First-principles data

With r²SCAN molecular dynamics, we obtain for one impact of a neutral 15 eV Ar atom on surface-fluorinated monoclinic HfO2(-111) (F areal density 18.3 nm⁻²) (incident along the normal, aimed at a point 0.1 Å from the highest Hf atom, on a line that passes 0.54 Å from F 1.8 Å above the top and 0.10 Å from Hf at the top, slab at 0 K, depths below the host's highest atom, negative above it) (remark: the total energy wasn't well conserved; one trajectory, not a mean) a slab kinetic energy at 64.2 fs of 6.39 eV, a slab kinetic energy at 92.9 fs of 5.80 eV, a slab kinetic energy at 119.9 fs of 5.14 eV, a slab kinetic energy at 140.9 fs of 4.26 eV, a slab kinetic energy at 182.9 fs of 4.71 eV and a slab kinetic energy at 203.9 fs of 5.17 eV.
With r²SCAN molecular dynamics, we obtain for one impact of a neutral 25 eV He atom on clean (100)-oriented tungsten surface (normal impact, in-plane distance from the aim point 0.70 Å for outermost-layer W and 1.57 Å for W at depth 1.5 Å, sample at 0 K, depths referenced to the topmost host atom, negative outward) (remark: one trajectory, not a mean) a slab kinetic energy at 0.4 fs of 0.00 eV, a slab kinetic energy at 2.2 fs of 0.00 eV, a slab kinetic energy at 4.1 fs of 0.00 eV, a slab kinetic energy at 6 fs of 0.00 eV, a slab kinetic energy at 8.1 fs of 0.07 eV and a slab kinetic energy at 8.6 fs of 0.17 eV.
Calculations on one impact of a neutral 6.8 eV Xe atom on clean (111)-oriented platinum surface (target at 0 K, bombarded at 45° to the normal, line of incidence 1.30 and 0.93 Å from two Pt atoms in the top surface plane, depth zero at the highest host atom, negative on the vacuum side) with r²SCAN molecular dynamics (remark: one trajectory, not a mean) yield a slab kinetic energy at 1.3 fs of 0.00 eV, a slab kinetic energy at 24 fs of 0.00 eV, a slab kinetic energy at 44.4 fs of 0.00 eV, a slab kinetic energy at 64.9 fs of 0.00 eV, a slab kinetic energy at 85.6 fs of 0.01 eV and a slab kinetic energy at 107.5 fs of 0.10 eV.
Calculations on one impact of a neutral 35 eV Ar atom on rearranged form of amorphous SiO2 with F (perpendicular impact on a slab at 0 K, lateral offsets of 0.56 Å from F lying 1.4 Å below the uppermost host atom and 0.92 Å from Si lying 2.3 Å below it, depth negative above that atom) with r²SCAN molecular dynamics (remark: the total energy wasn't well conserved; one trajectory, not a mean; a learned potential made the glass) yield a slab kinetic energy at 37.8 fs of 14.98 eV, a slab kinetic energy at 53.8 fs of 15.17 eV, a slab kinetic energy at 122.9 fs of 9.80 eV, a slab kinetic energy at 211.4 fs of 8.10 eV, a slab kinetic energy at 327.9 fs of 6.03 eV and a slab kinetic energy at 453.9 fs of 4.60 eV.